DFT results

crystal; space group; case; theory; remark; result
monoclinic HfO2; P2_1/c; nearest-neighbor Nb_{Hf}–V_{O} pair, on the O site with 3 Hf neighbours at a mean 2.08 Å, net spin 1 μB at charge -2 and 2 μB at charge -3, in a metastable form at charge -2; DFT-r2SCAN; "the spin is unsure; such barriers missed their lab check, and real ones can be far lower"; classical thermal barrier for electron capture from the 1D configuration-coordinate model, starting charge state -2 0.12 eV
4H-SiC; -; W_{i} center, net spin 1 μB at charge +1 and 0 μB at charge 0; DFT-HSE06; "from an extrapolated curve; such barriers missed their lab check, and real ones can be far lower"; classical barrier to hole trapping by the defect in charge state 0, from configuration-coordinate curves 1.59 eV
Si; -; nearest-neighbor Sb_{Si}–Cl_{i} pair, net spin 1 μB at charge +1 and 0 μB at charge 0, in a metastable form at charge 0; HISS; "one charge is never the lowest (negative U); the pair isn't bound at some charges; one vibration describes it poorly; from an extrapolated curve; such barriers missed their lab check, and real ones can be far lower"; classical thermal barrier for electron capture from the 1D configuration-coordinate model, starting charge state +1 0.10 eV
ZnO; -; N_{i} center, net spin 0 μB at charge +3 and 1 μB at charge +2; DFT-HSE06; "the same atoms are lower as another defect; one charge is never the lowest (negative U); the carrier changes its orbital on the way; from an extrapolated curve; such barriers missed their lab check, and real ones can be far lower"; classical thermal barrier for electron capture from the 1D configuration-coordinate model, starting charge state +3 0.01 eV